Task: estimate the LDA result for hcp copper (+4.5% equibiaxial strain in (0001)) (remark: doubtful).
Answer: mean in-plane stress, positive in tension 12.43 GPa

Task: estimate the SevenNet-0 (machine-learned potential) result for silver(II) hexafluoroantimonate (AgSb2F12) [P-1] (remark: doubtful: it includes the strain energy of another functional's geometry).
Answer: formation energy -1.99 eV/atom

Task: estimate the HSEsol result for vanadium monocarbide (VC) [P63/mmc] (starting prototype: NiAs) (remark: doubtful: it includes the strain energy of another functional's geometry).
Answer: energy relative to the Cmcm structure -217.6 meV/atom

Task: estimate the WC result for MgSnBr6 [P312].
Answer: electron effective mass 0.17 m_e